Calculated properties

Within r2SCAN meta-GGA, monoclinic NaLaBiScO6 (space group Pc) is found to have a volume of 13.4 Å³/atom. trigonal NiHf2S4 (space group P-3m1) was studied in r2SCAN meta-GGA, where its enthalpy of formation equals -1.52 eV atom⁻¹. trigonal VS2 (vanadium disulfide) (space group P3) was studied in r²SCAN+rVV10, where its sliding energy barrier equals 0.29 meV/Å^2 and its barrier height for layer gliding (at the higher-barrier gap where there are two) equals 0.30 meV/Å^2. tetragonal perovskite PbVO3 was studied in HSE06 hybrid DFT, where its theoretical minimum direct energy gap equals 3.32 eV. orthorhombic Na2Li3Fe5O10 (space group Pmmn) was studied in r²SCAN+U+rVV10, where its theoretical bandgap energy equals 2.28 eV. Within r²SCAN+rVV10, triclinic In2Ga8As9P (space group P1) is found to have a theoretical bandgap energy of 0.95 eV. monoclinic Ba2CaSnTe4 (space group P2/m) was studied in HSE06 hybrid DFT, where its volume equals 38.0 Å³/atom. Within r²SCANh, monoclinic NaBiNiTeO6 (space group P21) is found to have a theoretical bandgap energy of 3.78 eV.